DFT results

Q: What does r2SCAN+rVV10 give for tetragonal CaCu2GeS4 [I-42m, No. 121]?
A: The hole mass (harmonic mean over directions) is 0.948 m_e.

Task: estimate the OFR2 result for monoclinic ordered SrCaMg0.5Cd0.5P2 [Cm, No. 8].
Answer: hole mass (harmonic mean over directions) 0.425 m_e

Task: estimate the MS0 result for orthorhombic hafnium germanate [P21212, No. 18].
Answer: hole mass (harmonic mean over directions) 1.588 m_e

Task: estimate the r2SCAN+D3(BJ)-ATM result for Sn2GeS2Se4 [C2/m].
Answer: hole mass (harmonic mean over directions) 0.533 m_e

Q: What does LDA give for a nanosheet of monoclinic ordered InTe0.5Se0.5 [Cm, No. 8] (thickness 1 layer)?
A: The hole mass (harmonic mean over directions) is 0.715 m_e.

Q: What does LDA give for Ag2Al2SSe3 [C2]?
A: The hole mass (harmonic mean over directions) is 0.397 m_e.

Q: What does rMS-RPBEl give for a sheet of CdI2-type SiS2 [P-3m1] (1 layer)?
A: The hole mass (harmonic mean over directions) is 0.338 m_e.

Q: What does BEEF-vdW give for rhombohedral Ba2AuO2I [R-3m, No. 166] (remark: doubtful)?
A: The hole mass (harmonic mean over directions) is 4.896 m_e.

Q: What does LDA give for tetragonal Li2TlICl2 [I-42m, No. 121] (remark: doubtful)?
A: The hole mass (harmonic mean over directions) is 1.037 m_e.

Q: What does r2SCAN give for PdTl2F6 [P-3m1]?
A: The hole mass (harmonic mean over directions) is 1.582 m_e.

Task: estimate the r2SCAN+SOC result for rhombohedral ordered ZnSe0.6Te0.4 [R3m, No. 160].
Answer: hole mass (harmonic mean over directions) 0.242 m_e

Task: estimate the r2SCAN result for trigonal KNaPH [P3m1, No. 156].
Answer: hole mass (harmonic mean over directions) 1.070 m_e

Q: What does r2SCAN+D3(BJ) give for a sheet of ZrSe2 [R-3m] (3 layers)?
A: The hole mass (harmonic mean over directions) is 0.203 m_e.

Task: estimate the PBEsol+D3 result for monoclinic MgCu2SiSSe3 [Cm, No. 8].
Answer: hole mass (harmonic mean over directions) 0.449 m_e

Task: estimate the MS1 result for orthorhombic GaAlS2Se [Cmc21, No. 36].
Answer: hole mass (harmonic mean over directions) 0.917 m_e

Q: What does r2SCAN give for Na6TeSeH2 [Fm-3m]?
A: The hole mass (harmonic mean over directions) is 0.995 m_e, the shear modulus (Hill average) is 21.96 GPa, the Young's modulus (Hill average) is 52.04 GPa, the highest zone-centre vibration of the computed cell is 842.0 cm⁻¹, the energy of mixing from Na3TeH and Na3SeH in the Pm-3m structure is 7.819 meV/atom and the Poisson's ratio (Hill average) is 0.185.

Q: What does MS0 give for tetragonal Cs2NiH4 [I4/mmm, No. 139]?
A: The hole mass (harmonic mean over directions) is 8.859 m_e.

Task: estimate the HSE06 result for monoclinic MgAg2SiTe2S2 [C2, No. 5] (remark: doubtful).
Answer: hole mass (harmonic mean over directions) 1.036 m_e

Q: What does r2SCAN+D3(BJ)-ATM give for monoclinic ordered Rb0.2Na0.8I [C2/m, No. 12]?
A: The hole mass (harmonic mean over directions) is 0.957 m_e.

Q: What does TASK give for Ag3TeSeS2F [Cm]?
A: The hole mass (harmonic mean over directions) is 0.841 m_e and the median energy of the optical transitions is 5.402 eV.

Q: What does r2SCAN+rVV10 give for monoclinic Ba2CoB2O6 [C2/m, No. 12] (remark: not the ground state; doubtful)?
A: The hole mass (harmonic mean over directions) is 5.668 m_e.

Q: What does PBEsol+D3 give for orthorhombic SbAsTe3 [Pnma, No. 62]?
A: The hole mass (harmonic mean over directions) is 0.230 m_e.

Task: estimate the PBEsol result for orthorhombic Be2CdSe3 [Fdd2, No. 43].
Answer: hole mass (harmonic mean over directions) 0.383 m_e

Q: What does PBEsol give for monoclinic K3MgZn2As3O12 [C2, No. 5] (remark: doubtful)?
A: The hole mass (harmonic mean over directions) is 6.501 m_e.

Task: estimate the HSE06 result for monoclinic ordered BeZnTe1.5S0.5 [Cm, No. 8].
Answer: hole mass (harmonic mean over directions) 0.284 m_e

Q: What does r2SCAN+SOC give for trigonal Mg2MnI6 [P-31m, No. 162] (remark: doubtful)?
A: The hole mass (harmonic mean over directions) is 0.716 m_e.

Q: What does HISS give for Zr3GeO8 [P-43m] (remark: doubtful)?
A: The hole mass (harmonic mean over directions) is 2.825 m_e.

Task: estimate the rVV10 result for a nanosheet of monoclinic Ga3TeSeS [Cm, No. 8] (thickness 1 layer).
Answer: hole mass (harmonic mean over directions) 0.221 m_e

Task: estimate the mBEEF result for chalcopyrite cadmium silicon diarsenide.
Answer: hole mass (harmonic mean over directions) 0.181 m_e

Task: estimate the SCAN+rVV10 result for Mg2Cd3S3Te2 [R3m].
Answer: hole mass (harmonic mean over directions) 0.333 m_e

Q: What does HISS give for CrGe2F6 [P-1] (remark: doubtful)?
A: The hole mass (harmonic mean over directions) is 3.977 m_e.

Task: estimate the LDA result for orthorhombic ScIn2N3 [Immm, No. 71].
Answer: hole mass (harmonic mean over directions) 0.428 m_e